Simulation summary

Formula; Case; Theory; Calculated smallest valence-to-conduction band gap at the same k-point [eV]
trigonal K2SiH6(11-20); 7.9 Å thick film; HISS; 2.669